Within DFT (PBE), the (100) surface of tetragonal Fe2As in P4/nmm (5.5 Å film) is found to have an average nearest-neighbor distance ⟨dNN⟩ of 2.450 Å, a slab thickness d between the centres of the outermost atoms of 3.976 Å and a shortest interatomic distance of 2.446 Å.